Calculated properties

[DLPNO-CCSD(T)/CBS//B3LYP-D4 plus ωB97M-V/SMD solvation] HCl-induced splitting of Si(OH)₃-OSiH₃ (SiO₂ model cluster) at its Si–O bond under aqueous conditions, 3 extra waters included explicitly, relative to the preassociated etchant at 1 M, direct path without adduct, other than the lowest found (remark: this method missed its lab check): activation free energy at 25 °C (largest rise from the reactants or any earlier minimum) = 90.9 kJ mol⁻¹
[ωB97M-V/SMD//B3LYP-D4] aqueous cleavage of the Si-O bond of SiF2-O in the ring SiF2O(SiH2O)2 (a cluster model of strained SiO2) by water, associative mechanism in pure water, 3 extra explicit H2O, alternative to the lowest-energy path found (remark: this method missed its lab check): activation free energy at 25 °C (largest rise from the reactants or any earlier minimum) = 38.0 kJ mol⁻¹
[PBE0-D3(BJ)/SMD//B3LYP-D4] the aqueous cleavage of the Si-N bond of Si(NHSiH3)2F-NHSiH3 (a cluster model of silicon nitride) by NH3, 3 further explicit waters, etchant at 1 mol/L, an alternative to the lowest path found, associative path (remark: this method missed its lab check; ωB97M-V's Si-N barriers are far below those from measured etch rates): activation free energy at 25 °C (largest rise from the reactants or any earlier minimum) = 87.3 kJ mol⁻¹
[PBE0-D3(BJ)/SMD//B3LYP-D4] aqueous cleavage of the Si-F bond of Si(SiH3)3-F (a cluster model of silicon after a halogen's etch) by water (helped by F⁻), with 3 extra explicit water molecules and 1 M etchant, via a direct route with no adduct, other than the lowest route identified (remark: this method missed its lab check): activation free energy at 25 °C (largest rise from the reactants or any earlier minimum) = 59.0 kJ mol⁻¹
[PBE0-D3(BJ)/SMD//B3LYP-D4] Si–N bond cleavage in the silicon nitride cluster model SiF₃-N(SiH₃)₂ by F⁻ with NH₄⁺ in aqueous solution, reactants plus 3 explicit H2O, preformed etchant complex conc. 1 M, associative mechanism (remark: this method missed its lab check; ωB97M-V's Si-N barriers are far below those from measured etch rates): activation free energy at 25 °C (largest rise from the reactants or any earlier minimum) = 38.6 kJ mol⁻¹, log10 of the Eyring rate constant per bond (s⁻¹) at 25 °C and 1 M preassociated etchant = 6.0
[ωB97M-V/SMD//B3LYP-D4] Si-N bond breaking by H2O (H₂SO₄-assisted, aqueous, Si3N4 cluster model Si(NHSiH₃)₃-NH₂), 3 extra explicit H2O, [preassociated etchant] = 1 M, associative alternative to the lowest-energy path found (remark: this method missed its lab check; ωB97M-V's Si-N barriers are far below those from measured etch rates): activation free energy at 25 °C (largest rise from the reactants or any earlier minimum) = 45.6 kJ mol⁻¹
[ωB97M-V/C-PCM//B3LYP-D4] cleavage of the Si–O bond by aqueous NH₂O⁻ in the Si(OSiH₃)₂F-OSiH₃ cluster model of SiO₂, with 3 extra explicit water molecules and 1 M etchant, via an associative route (remark: this method missed its lab check): activation free energy at 25 °C (largest rise from the reactants or any earlier minimum) = 66.4 kJ mol⁻¹, log10 of the Eyring rate constant per bond (s⁻¹) at 25 °C and 1 M etchant = 1.2
[ωB97M-V/SMD//B3LYP-D4] germanium Ge-Ge bond oxidation (aqueous, oxidizer HOCl, cluster model Ge(GeH₃)(OH)₂-GeH₃), 3 additional explicit water molecules, 1 M etchant, stepwise oxidation (remark: this method missed its lab check; B3LYP-D4 and ωB97M-V disagree, so the saddle may be misplaced; ωB97M-V's barriers for Ge and SiGe are far above those from measured etch rates): activation free energy at 25 °C (largest rise from the reactants or any earlier minimum) = 103.8 kJ mol⁻¹, log10 of the Eyring rate constant per bond (s⁻¹) at 25 °C and 1 M etchant = -5.4, per-bond log_10(k_TST/L mol⁻¹ s⁻¹) at 25 °C in the dilute limit = -5.4
[ωB97M-V/SMD//B3LYP-D4] aqueous cleavage of the Si-N bond of SiH-NH at a corner of the cage Si4(NH)6, whose other corners bear H (a cluster model of silicon nitride) by acid hydrolysis with H3O⁺, plus 3 explicit H2O, etchant conc. 1 M, proceeding associatively on a path other than the lowest found (remark: this method missed its lab check; rough, as a constrained structure stands in for a saddle; a structure keeps a stray imaginary mode; ωB97M-V's Si-N barriers are far below those from measured etch rates): activation free energy at 25 °C (largest rise from the reactants or any earlier minimum) = 6.1 kJ mol⁻¹
[LC-ωPBE-D3(BJ)/SMD//B3LYP-D4] aqueous cleavage of the Si-O bond of Si(OH)F2-OSiH3 (a cluster model of SiO2) by water (helped by acetic acid), with 3 extra explicit water molecules and 1 M etchant, via an associative route (remark: this method missed its lab check): activation free energy at 25 °C (largest rise from the reactants or any earlier minimum) = 38.3 kJ mol⁻¹, log10 of the Eyring rate constant per bond (s⁻¹) at 25 °C and 1 M etchant = 6.1
[ωB97M-V/C-PCM//B3LYP-D4] rupture of the Si–N bond of Si(NH₂)₂(OH)-NHSiH₃ (a model cluster for silicon nitride) by a water molecule with the aid of ethane-1,2-diamine in aqueous solution, with 3 extra explicit water molecules and 1 M etchant, via an associative route (remark: this method missed its lab check; ωB97M-V's Si-N barriers are far below those from measured etch rates): activation free energy at 25 °C (largest rise from the reactants or any earlier minimum) = 72.0 kJ mol⁻¹, log10 of the Eyring rate constant per bond (s⁻¹) at 25 °C and 1 M etchant = 0.2
[PBE0-D3(BJ)/SMD//B3LYP-D4] oxidation of the Si–Ge linkage in the SiGe model compound SiH₂(OH)–Ge(SiH₃)₃ with AcOOH in H2O, etchant conc. 1 M, 3 added explicit waters, alternate to the lowest path located, single-step oxidation mechanism (remark: this method missed its lab check; ωB97M-V's barriers for Ge and SiGe are far above those from measured etch rates): activation free energy at 25 °C (largest rise from the reactants or any earlier minimum) = 95.2 kJ mol⁻¹
[ωB97M-V/SMD//B3LYP-D4] the aqueous cleavage of the Si-O bond of SiF3-OSiH3 (a cluster model of SiO2) by water (helped by ethylenediamine), 3 further explicit waters, etchant at 1 mol/L, associative path (remark: this method missed its lab check; another path, with a much lower barrier, may be taken instead): activation free energy at 25 °C (largest rise from the reactants or any earlier minimum) = 39.0 kJ mol⁻¹, log10 of the Eyring rate constant per bond (s⁻¹) at 25 °C and 1 M etchant = 6.0
[r²SCAN-D4/SMD//B3LYP-D4] the aqueous cleavage of the Si-O bond of SiF2-O in the ring SiF2O(SiH2O)4 (a cluster model of SiO2) by water, 3 further explicit waters, in pure water, an alternative to the lowest path found, associative path (remark: this method missed its lab check): activation free energy at 25 °C (largest rise from the reactants or any earlier minimum) = 33.9 kJ mol⁻¹
[PBE0-D3(BJ)/SMD//B3LYP-D4] the aqueous cleavage of the Si-Si bond of SiH(OH)2-SiH3 (a cluster model of silicon) by water, 3 further explicit waters, in pure water, direct path with no adduct (remark: this method missed its lab check): activation free energy at 25 °C (largest rise from the reactants or any earlier minimum) = 90.9 kJ mol⁻¹, log10(k_Eyring/s⁻¹) per bond at 25 °C in pure water = -3.1
[ωB97M-V/SMD//B3LYP-D4] the aqueous cleavage of the Si-N bond of SiF2-NH in the ring SiF2NH(SiH2NH)2 (a cluster model of silicon nitride) by acid hydrolysis with H3O⁺, 3 further explicit waters, etchant at 1 mol/L, a second alternative to the lowest path found, associative path (remark: this method missed its lab check; rough, as a constrained structure stands in for a saddle; ωB97M-V's Si-N barriers are far below those from measured etch rates): activation free energy at 25 °C (largest rise from the reactants or any earlier minimum) = 67.5 kJ mol⁻¹